First-principles data

At the r2SCAN level, Pr3Nd2N4 (P-3m1) shows a density of 7.08 g/cm³ and an energy above competing phases of 3 meV/atom.

According to r2SCAN, Fe<sub>2</sub>K<sub>4</sub>O<sub>5</sub> (No. 14) has a density of 3.14 g/cm³, an energy above competing phases of 68 meV/atom and a cohesive energy of 4.09 eV/atom.

At the r2SCAN level, SnPtTe (No. 198) shows a density of 10.46 g/cm³, an energy above competing phases of 14 meV/atom and a cohesive energy of 4.29 eV/atom.

According to PBEsol, chalcopyrite ZnGeSb<sub>2</sub> has a density of 5.64 g/cm³, an energy above competing phases of 24 meV/atom and a states at Fermi level of 0.01 per eV per atom.

At the r2SCAN level, InAg<sub>6</sub>Mg<sub>3</sub> (No. 11) shows a density of 7.65 g/cm³, an energy above competing phases of 15 meV/atom, a cohesive energy of 2.62 eV/atom and a states at Fermi level of 0.24 per eV per atom.

According to r2SCAN, Zn<sub>2</sub>SrAs<sub>2</sub> (No. 164) has a density of 5.47 g/cm³, an energy above competing phases of -91 meV/atom and a cohesive energy of 2.91 eV/atom.

At the r2SCAN level, Cu<sub>2</sub>Pr<sub>2</sub>Ge<sub>3</sub> (No. 63) shows a density of 7.51 g/cm³, an energy above competing phases of 51 meV/atom and a states at Fermi level of 0.19 per eV per atom.

At the r2SCAN+rVV10 level, GdTlK<sub>2</sub>I<sub>6</sub> (No. 5) shows a density of 4.35 g/cm³, an energy above competing phases of 43 meV/atom and a cohesive energy of 3.16 eV/atom.

According to revTPSS, Ga<sub>3</sub>ZnY<sub>4</sub> (No. 44) has a density of 5.60 g/cm³ and a states at Fermi level of 0.99 per eV per atom.

At the r2SCAN level, VLiF<sub>5</sub> (No. 15) shows a density of 2.97 g/cm³, an energy above competing phases of 14 meV/atom and a cohesive energy of 4.66 eV/atom.

In the lab, GeS2 (phase not stated) shows a density of 3.09 g/cm³ and a cohesive energy of 3.63 eV per atom (heats of formation). According to r2SCAN, GeS2 (Fd-3m) has a density of 3.86 g/cm³, an energy above competing phases of 164 meV/atom and a cohesive energy of 3.50 eV/atom.

At the r2SCAN+rVV10 level, Sc<sub>2</sub>N (No. 227) shows a density of 3.65 g/cm³, an energy above competing phases of 48 meV/atom, a cohesive energy of 5.88 eV/atom and a states at Fermi level of 0.69 per eV per atom.

According to r2SCAN+U, dehydrated dioptase (CuSiO<sub>3</sub>) has a density of 2.97 g/cm³ and an energy above competing phases of 36 meV/atom.

At the r2SCAN level, CoLaGe<sub>2</sub> (No. 63) shows a density of 7.34 g/cm³, an energy above competing phases of -22 meV/atom and a states at Fermi level of 0.33 per eV per atom.

According to r2SCAN, ThPdAl3 (I4mm) has a density of 7.09 g/cm³, an energy above competing phases of -31 meV/atom, a cohesive energy of 4.91 eV/atom and a states at Fermi level of 0.24 per eV per atom.

At the r2SCANh level, InBiO<sub>2</sub> (No. 194) shows a density of 8.90 g/cm³ and an energy above competing phases of 85 meV/atom.

According to r2SCAN, ScSrSi<sub>4</sub>N<sub>7</sub> (No. 186) has a density of 3.94 g/cm³, an energy above competing phases of -24 meV/atom and a cohesive energy of 5.97 eV/atom.

Experiment gives WCoB (Pnma) a density of 13.69 g/cm³. According to r2SCAN, WCoB (Pnma) has a density of 13.94 g/cm³, an energy above competing phases of -18 meV/atom, a cohesive energy of 6.65 eV/atom and a states at Fermi level of 0.20 per eV per atom.

At the r2SCAN+rVV10 level, MgSiAsP (I212121) shows a density of 3.00 g/cm³, an energy above competing phases of 4 meV/atom and a cohesive energy of 3.77 eV/atom.

At the r2SCAN level, AlGa<sub>2</sub>InO<sub>6</sub> (No. 15) shows a density of 5.69 g/cm³, an energy above competing phases of 38 meV/atom and a cohesive energy of 5.17 eV/atom.

At the r2SCAN level, Ca<sub>2</sub>O<sub>2</sub>Cl<sub>2</sub> (No. 12) shows a density of 2.53 g/cm³, an energy above competing phases of 33 meV/atom and a cohesive energy of 4.50 eV/atom.

According to r2SCAN+rVV10, BaIn2Bi (Cmcm) has a density of 7.34 g/cm³, an energy above competing phases of 68 meV/atom, a cohesive energy of 3.08 eV/atom and a states at Fermi level of 0.38 per eV per atom.

At the r2SCAN+U level, Mn<sub>3</sub>Na<sub>2</sub>O<sub>7</sub> (No. 2) shows a density of 3.91 g/cm³ and an energy above competing phases of -57 meV/atom.

At the rev-vdW-DF2 level, Ga<sub>2</sub>Pr<sub>2</sub>I (No. 194) shows a density of 6.78 g/cm³, an energy above competing phases of -20 meV/atom and a states at Fermi level of 0.39 per eV per atom.